Computed values

DFT (PBEsol) run on C1 N1 Ta4 [P3̄m1, No. 164], zirconium substitutional on tantalum (ZrTa) (next to 3 C), 1 out of 16 finished: mean density of states in a window of roughly ±0.4 eV centred on E_F = 0.331 states/eV per atom